DFT results

Crystal  Case  Functional  Remark  Enthalpy at 298 K relative to the separated reactants [kJ/mol]
product complex (PC) for the ligand exchange SiH2I2(g) + In(CH3)3(g) → SiHI2CH3(g) + InH(CH3)2(g)  singlet state  r2SCAN-D4//ωB97X-D3(BJ)  not checked against measurements  -63.2
the product complex of the gas-phase protolysis Ru(C2H5)Cp(CO)2 + HBr → Ru(C2H5)Br(CO)2 + CpH  singlet  PW6B95-D3(BJ)//ωB97X-D3(BJ)  not checked against measurements  -0.1
product complex of the gas-phase protolysis TaCp(CO)4 + PH3 → Ta(PH2)(CO)4 + CpH  singlet state  PBE0-D3(BJ)//ωB97X-D3(BJ)  not checked against measurements  80.9
product complex (PC) for the ligand exchange In(CH3)3(g) + SnCl4(g) → In(CH3)2Cl(g) + Sn(CH3)Cl3(g)  singlet state  PBE0-D3(BJ)//ωB97X-D3(BJ)  not checked against measurements  -146.2
initial complex formed between RhCl3 and H2S in the gas phase before the oxidative-addition step that yields RhH(SH)Cl3  singlet state  PBE0-D3(BJ)//ωB97X-D3(BJ)  not checked against measurements; a ground state's spin is unsure  -110.6
reactant complex of the gas-phase ligand exchange Al(CH3CH(CH3)O)(CH3)2 + SiCl(CH3)3 → Al(CH3CH(CH3)O)(CH3)Cl + Si(CH3)4  singlet state  r2SCAN-D4//ωB97X-D3(BJ)  not checked against measurements  -37.2
product complex of the gas-phase protolysis Sc(acac)3 + HI → Sc(acac)2I + Hacac  singlet; Hacac: acetylacetone (enol), acac: acetylacetonate  r2SCAN-D4//ωB97X-D3(BJ)  not checked against measurements  -37.2
initial complex of ScBr3 with GeH4 on the gas-phase ligand-exchange pathway to ScHBr2 + GeH3Br  singlet state  PW6B95-D3(BJ)//ωB97X-D3(BJ)  not checked against measurements  -43.6
reactant complex of the gas-phase protolysis Rh(cod)Cp + HBr → Rh(cod)Br + CpH  singlet; cod: 1,5-cyclooctadiene  r2SCAN-D4//ωB97X-D3(BJ)  not checked against measurements  -30.3
ligand-exchange intermediate for RhF6(g) + Al(C2H5)3(g) → Rh(C2H5)F5(g) + Al(C2H5)2F(g)  quartet, whose only reacting bonds are the old Rh-F and the new Al-F, off the path  ωB97M-V//ωB97X-D3(BJ)  not checked against measurements  -617.0
initial complex of TaH2Br3 with AlH3 on the gas-phase ligand-exchange pathway to TaH3Br2 + AlH2Br  singlet state  PBE0-D3(BJ)//ωB97X-D3(BJ)  not checked against measurements  -144.1
product complex for the gas-phase abstraction reaction MoF5 + SiCl3 → MoF4 + SiCl3F  in the S = 1 spin state  ωB97M-V//ωB97X-D3(BJ)  not checked against measurements  -302.4
reactant complex of the gas-phase ligand exchange TiCpCl3 + Al(CH3)3 → Ti(CH3)Cl3 + Al(CH3)2Cp  singlet state  PBE0-D3(BJ)//ωB97X-D3(BJ)  not checked against measurements  -39.3
reactant adduct in the vapor-phase protolysis step In(OH)2Cl + H2O → In(OH)3 + HCl  singlet state  PW6B95-D3(BJ)//ωB97X-D3(BJ)  not checked against measurements  -67.4
reactant complex of the gas-phase reaction Zr(N(CH3)2)4 + C6H5OH → Zr(OC6H5)(N(CH3)2)3 + HN(CH3)2  singlet; second reactant: a molecular model of a phenolic hydroxyl; surface modeled: an oxidised carbon mask, or a resist  r2SCAN-D4//ωB97X-D3(BJ)  not checked against measurements  -46.0
reactant complex of the gas-phase ligand exchange SiH2(CH3)(N(CH3)2) + AlH3 → SiH3N(CH3)2 + AlH2(CH3)  singlet state  ωB97M-V//ωB97X-D3(BJ)  not checked against measurements  -120.6
intermediate of the gas-phase reaction RuCp2 + Si(NH2)(OSiH3)3 → Ru(NH2)Cp + Si(OSiH3)3(cyclo[CHCHCHCHCH])  singlet, with both the old and the new bonds; second reactant: a molecular model of an amino group on oxide; surface modeled: silicon oxynitride  PW6B95-D3(BJ)//ωB97X-D3(BJ)  not checked against measurements  170.8
the product complex of the gas-phase ligand exchange IrF6 + Al(N(CH3)2)3 → Ir(N(CH3)2)F5 + Al(N(CH3)2)2F  quartet  ωB97M-V//ωB97X-D3(BJ)  not checked against measurements; spin-contaminated; strong spin-orbit coupling is left out  -649.7
the reactant complex of the gas-phase abstraction Al(CH3CH(CH3)O)(CH3)2 + NH2 → Al(CH3C(CH3)O)(CH3)2 + NH3  doublet  PW6B95-D3(BJ)//ωB97X-D3(BJ)  not checked against measurements  -124.8
product-complex minimum on the gas-phase potential energy surface for the protolysis PtF5I + HI → PtF4I2 + HF  in the S = 1 spin state  ωB97M-V//ωB97X-D3(BJ)  not checked against measurements; strong spin-orbit coupling is left out  -234.9
the reactant complex of the gas-phase protolysis Ga(C2H5)(CH3O)2 + CH3OH → Ga(CH3O)3 + C2H6  singlet  ωB97M-V//ωB97X-D3(BJ)  not checked against measurements  -68.8
initial complex of TaH2F3 with BH3 on the gas-phase ligand-exchange pathway to TaH3F2 + BH2F  singlet state  r2SCAN-D4//ωB97X-D3(BJ)  not checked against measurements  -196.3
ligand-exchange intermediate for RhCl(CO)2(g) + GeH4(g) → RhH(CO)2(g) + GeH3Cl(g)  singlet state, reacting bonds present: old Rh–Cl and new Rh–H only  r2SCAN-D4//ωB97X-D3(BJ)  not checked against measurements  -75.3
reactant complex of the gas-phase abstraction Rh(MeCp)(chd) + Br → Rh(cyclo[C(CH2)CHCHCHCH])(chd) + HBr  doublet; chd: 1,3-cyclohexadiene  PW6B95-D3(BJ)//ωB97X-D3(BJ)  not checked against measurements  -107.4
the reactant complex of the gas-phase silylation ScBr3 + Si2Cl6 → Sc(SiCl3)Br2 + SiBrCl3  singlet  PBE0-D3(BJ)//ωB97X-D3(BJ)  not checked against measurements  -58.2
the reactant complex of the gas-phase abstraction Pt(CH3)3Cp + F → Pt(CH2)(CH3)2Cp + HF  doublet  PBE0-D3(BJ)//ωB97X-D3(BJ)  not checked against measurements  -171.3
an intermediate of the gas-phase oxidative addition Ru(CO)3 + GeH4 → RuH(GeH3)(CO)3  singlet, with both the old and the new bonds  PW6B95-D3(BJ)//ωB97X-D3(BJ) (ωB97X-V for some structures)  not checked against measurements  -112.9
intermediate in the gas-phase protonolysis reaction GeCl(NH2)3 + NH3 → Ge(NH2)4 + HCl  singlet PES, new Ge–N bond alongside the initial H–N bond, without any other reacting bonds  PW6B95-D3(BJ)//ωB97X-D3(BJ)  not checked against measurements  19.7
product complex (PC) for the ligand exchange Ir(CH3)F5(g) + Al(CH3)3(g) → Ir(CH3)2F4(g) + Al(CH3)2F(g)  quartet PES  PW6B95-D3(BJ)//ωB97X-D3(BJ)  not checked against measurements; strong spin-orbit coupling is left out  -456.2
gas-phase oxidative-addition intermediate (reactants RhH(PF3)3 + H2, product RhH3(PF3)3)  in the singlet state, with the new bonds and those yet to be cleaved  ωB97M-V//ωB97X-D3(BJ)  not checked against measurements  -36.6
product complex (PC) for the ligand exchange WO2Cl2(g) + In(CH3)3(g) → WO2(CH3)Cl(g) + In(CH3)2Cl(g)  singlet state  PBE0-D3(BJ)//ωB97X-D3(BJ)  not checked against measurements  -121.8
the product complex of the gas-phase protolysis HfH2F2 + H2 → HfH3F + HF  singlet  PBE0-D3(BJ)//ωB97X-D3(BJ)  not checked against measurements  201.3